Simulation summary

We ran hybrid DFT (HSE06) on Ca2MnBr6 (space group C2/m, No. 12) and found that its largest local magnetic moment (spin contribution) is 4.670 μB.
When AgAl8 (space group I4/mmm) is calculated with PET-OMAD-S (machine-learned potential), the atomic volume is 16 Å³/atom.
When a Cu atom occupying a Pt lattice site (site 1 of 4) in Pt9Zn2Sn (space group P4/mmm, No. 123) (1 of 18 replaced) is calculated with hybrid DFT (HSE06) (remark: doubtful: it includes the strain energy of another functional's geometry), the substitution energy E_sub is 0.0 eV.
We ran DFT (r2SCAN) on YZrCo2 (space group P4/mmm, No. 123) (remark: doubtful) and found that its avg. Fermi velocity v_F is 5.378 10⁵ m/s.
When a Pt atom occupying a Pd lattice site (4-fold site) in Ca2MgPd3As4 (space group P-4m2, No. 115) (1 of 12 replaced) is calculated with DFT (r2SCAN), the substitution energy E_sub is 0.0 eV.
We ran DD-r²SCANH on rutile tin dioxide and found that its computed largest energy gap near the Fermi level is 3.711 eV and its computed energy gap between occupied and unoccupied states is 3.711 eV. Experimentally, SnO2 (P42/mnm) has a band gap of 3.5 eV (approximate).
We ran DFT (r2SCAN) on a Mo atom occupying a Fe lattice site in iron monosilicide (space group Pm-3m, No. 221) (1 of 16 replaced) and found that its electronic density of states near the Fermi level (within about 0.4 eV) is 0.241 states/eV per atom.
We ran DFT (LDA) on La5In2As (space group I4/mcm, No. 140) and found that its electronic density of states near the Fermi level (within about 0.4 eV) is 0.979 states/eV per atom.
We ran DFT (PBEsol) on Ru substituting for Ta (6-fold site) in LiSrHTa2O7 (space group Ama2) (12.5% Ru) and found that its net spin magnetisation per cell is 3 μB.
When the (100) surface of KAgF3 (space group Pnma) (9.2 Å film) is calculated with hybrid DFT (HSE06) (remark: doubtful: it includes the strain energy of another functional's geometry), the E_surf is 0.1 J/m^2.
We ran DFT (r2SCAN) on the (101) surface plane of FeCo2Al3 (space group P4/mmm, No. 123) (8.0-Å-thick slab) (remark: doubtful) and found that its average nearest-neighbor distance is 2.430 Å, its geometric slab thickness excluding atomic radii is 7.245 Å and its minimum atomic pair distance r_min is 2.391 Å.
When the (001) surface plane of PoSe3 (space group Im-3m, No. 229) (14.7-Å-thick slab) is calculated with DFT (r2SCAN) (remark: doubtful: the k-mesh, or the interpolation on it, may be too coarse), the average nearest-neighbor distance is 2.849 Å, the geometric slab thickness excluding atomic radii is 12.90 Å and the minimum atomic pair distance r_min is 2.740 Å.
When a sheet of CuI (space group P-3m1) (1 layer) is calculated with r²SCAN+D3(BJ), the average electron effective mass is 0.38 m₀.
We ran DFT (PBEsol) on a neutral interstitial F atom in SrPtWO6 (space group P312, No. 149) (relative to the pure elements, supercell of 27 atoms) and found that its defect formation energy is -0.9 eV.
We ran PBEsol+D3 on AsSCl (space group P3m1, No. 156) and found that its B_0 is 40 GPa.
We ran r²SCAN+SOC on a neutral Ag-on-Mg antisite in MgAgZn2 (space group I-4m2, No. 119) (32-atom host supercell) and found that its electronic density of states near the Fermi level (within about 0.4 eV) is 0.226 states/eV per atom.